Within transition-state theory on r2SCAN+rVV10, one NO molecule in Si4O5N2 in the amorphous state (bottleneck in one glass model, ring made of 7 Si, 3 N and 4 O atoms, centred 2.13 Å from the nearest unperturbed host atom, closest guest–host contact N–O at 2.39 Å) (remark: not checked against measurements; a learned potential made the glass; the search can miss sites where the gas takes an electron or reacts; uncertain by an order of magnitude or more; a real film may be far more permeable) is found to have a cell-specific log10 permeability (mol/(m s Pa), dilute gas, T = 25 °C) of -44.5, a cell-specific log10 permeability (mol/(m s Pa), dilute gas, T = 200 °C) of -33.9, a cell-specific log10 permeability (mol/(m s Pa), dilute gas, T = 400 °C) of -28.4 and a cell-specific log10 permeability (mol/(m s Pa), dilute gas, T = 900 °C) of -22.8. One HF molecule in a-SiCN:H with 39 at.% H (modeled as Si36N22C28H54) (diffusion bottleneck in a single cell, its center 1.35 Å from the closest atom of the guest-free glass, closest contact d(H–N) = 1.97 Å) was studied in transition-state theory on r2SCAN+rVV10 (remark: not checked against measurements; the glass is a bond-switching model; for the intact gas, which may also react with the glass; what the saddle joins is unconfirmed; the barrier is only a lower bound for its path; a lower path may be missing; uncertain by an order of magnitude or more; a real film may be far more permeable), where its cell-specific log10 permeability (mol/(m s Pa), dilute gas, T = 200 °C) equals -20.3 and its cell-specific log10 permeability (mol/(m s Pa), dilute gas, T = 400 °C) equals -18.7. One He atom in amorphous SiBCN with 8% H (modelled as Si28B24N54C8H10) was studied in transition-state theory on rev-vdW-DF2 on r2SCAN+rVV10 geometries (remark: not checked against measurements; the glass is a bond-switching model; uncertain by an order of magnitude or more; a real film may be far more permeable), where its log10 permeability in mol/(m s Pa) at 25 °C (dilute-gas limit, median of 5 cells) equals -18.9, its log10 permeability in mol/(m s Pa) at 200 °C (dilute-gas limit, median of 5 cells) equals -16.8 and its log10 permeability in mol/(m s Pa) at 400 °C (dilute-gas limit, median of 5 cells) equals -15.7. Within transition-state theory on r2SCAN+rVV10, one H2O molecule in phosphosilicate glass (PSG) with P:Si = 1:8 (Si32P4O74 model) (passing through a ring of 9 Si, 2 P and 11 O at one periodic cell's bottleneck, centred 1.54 Å from the nearest atom of the undisturbed structure, closest contact 1.61 Å between H of the gas and O of the glass) (remark: not checked against measurements; the glass is a bond-switching model; uncertain by an order of magnitude or more; a real film may be far more permeable) is found to have a cell-specific log10 permeability (mol/(m s Pa), dilute gas, T = 200 °C) of -18.5, a cell-specific log10 permeability (mol/(m s Pa), dilute gas, T = 400 °C) of -17.6 and a cell-specific log10 permeability (mol/(m s Pa), dilute gas, T = 900 °C) of -16.5. One He atom in hydrogenated amorphous carbon (a-C:H) with 36% H (modelled as C96H54) was studied in transition-state theory on r2SCAN on r2SCAN+rVV10 geometries (remark: not checked against measurements; the glass is a bond-switching model; uncertain by an order of magnitude or more; a real film may be far more permeable), where its log10 permeability in mol/(m s Pa) at 25 °C (dilute-gas limit, median of 5 cells) equals -22.4, its log10 permeability in mol/(m s Pa) at 200 °C (dilute-gas limit, median of 5 cells) equals -19.0 and its log10 permeability in mol/(m s Pa) at 400 °C (dilute-gas limit, median of 5 cells) equals -17.3. Within transition-state theory on r2SCAN+rVV10, one NH3 molecule in porous organosilicate glass (SiCOH) with a CH3:Si ratio of 2:3 (Si27C18O45H54 model) (remark: not checked against measurements; the glass is a bond-switching model; uncertain by an order of magnitude or more; a real film may be far more permeable; in some cells what the saddle joins is unconfirmed, or one of the path's saddles is unconfirmed, so the barrier may be too low, or a lower path may be missing, or the top is approximate, as no saddle converged) is found to have a log10 permeability in mol/(m s Pa) at 25 °C (dilute-gas limit, median of 5 cells) of -11.0, a log10 permeability in mol/(m s Pa) at 200 °C (dilute-gas limit, median of 5 cells) of -12.1 and a log10 permeability in mol/(m s Pa) at 400 °C (dilute-gas limit, median of 5 cells) of -12.5. Within transition-state theory on r2SCAN+rVV10, one Cl2 molecule in BPSG dielectric containing three boron and two phosphorus atoms per 14 silicon atoms (represented by Si28B6P4O75) (at one cell's bottleneck, in a ring of 5 Si, 1 B, 1 P and 7 O atoms, centred 2.19 Å from the nearest atom of the undisturbed glass, closest contact Cl to B 2.56 Å) (remark: not checked against measurements; the glass is a bond-switching model; uncertain by an order of magnitude or more; a real film may be far more permeable) is found to have a cell-specific log10 permeability (mol/(m s Pa), dilute gas, T = 200 °C) of -29.5, a cell-specific log10 permeability (mol/(m s Pa), dilute gas, T = 400 °C) of -25.6 and a cell-specific log10 permeability (mol/(m s Pa), dilute gas, T = 900 °C) of -21.5. Within transition-state theory on r2SCAN+rVV10, one H2 molecule in HfO2 in the amorphous state (remark: not checked against measurements; a learned potential made the glass; for the intact gas, which may also react with the glass; uncertain by an order of magnitude or more; a real film may be far more permeable; in some cells the gas reacts beyond the saddle, or a lower path may be missing) is found to have a log10 permeability in mol/(m s Pa) at 25 °C (dilute-gas limit, median of 5 cells) of -49.3, a log10 permeability in mol/(m s Pa) at 200 °C (dilute-gas limit, median of 5 cells) of -36.2 and a log10 permeability in mol/(m s Pa) at 400 °C (dilute-gas limit, median of 5 cells) of -29.6. One Kr atom in amorphous SiO2 (OH/Si = 1/6, modeled as Si36O75H6) was studied in transition-state theory on r2SCAN+rVV10 (remark: not checked against measurements; the glass is a bond-switching model; uncertain by an order of magnitude or more; a real film may be far more permeable), where its log10 permeability in mol/(m s Pa) at 200 °C (dilute-gas limit, median of 5 cells) equals -28.8 and its log10 permeability in mol/(m s Pa) at 400 °C (dilute-gas limit, median of 5 cells) equals -24.5. One Ar atom in amorphous hydrogenated silicon carbide (a-SiC:H) containing 42 at.% hydrogen (Si40C44H60 model) (diffusion bottleneck in a single cell, its center 1.51 Å from the closest atom of the guest-free glass, closest contact d(Ar–H) = 2.16 Å) was studied in transition-state theory on r2SCAN+rVV10 (remark: not checked against measurements; the glass is a bond-switching model; uncertain by an order of magnitude or more; a real film may be far more permeable), where its cell-specific log10 permeability (mol/(m s Pa), dilute gas, T = 25 °C) equals -34.7, its cell-specific log10 permeability (mol/(m s Pa), dilute gas, T = 200 °C) equals -27.1 and its cell-specific log10 permeability (mol/(m s Pa), dilute gas, T = 400 °C) equals -23.2. One NH3 molecule in organosilicate glass (SiCOH) with 25% of the bridging O atoms replaced by CH2 (Si32C16O48H32 supercell) was studied in transition-state theory on r2SCAN+rVV10 (remark: not checked against measurements; the glass is a bond-switching model; uncertain by an order of magnitude or more; a real film may be far more permeable; in some cells a lower path may be missing, or the top is approximate, as no saddle converged, or what the saddle joins is unconfirmed), where its log10 permeability in mol/(m s Pa) at 200 °C (dilute-gas limit, median of 5 cells) equals -18.7 and its log10 permeability in mol/(m s Pa) at 400 °C (dilute-gas limit, median of 5 cells) equals -17.4. One CH4 molecule in amorphous SiOCN with 11% H (modelled as Si40O40N18C10H14) (at one cell's bottleneck, in a ring of 9 Si, 6 N and 3 O atoms, centred 1.74 Å from the nearest atom of the undisturbed glass, closest contact H to H 1.84 Å) was studied in transition-state theory on r2SCAN+rVV10 (remark: not checked against measurements; the glass is a bond-switching model; uncertain by an order of magnitude or more; a real film may be far more permeable), where its cell-specific log10 permeability (mol/(m s Pa), dilute gas, T = 200 °C) equals -29.7 and its cell-specific log10 permeability (mol/(m s Pa), dilute gas, T = 400 °C) equals -25.3.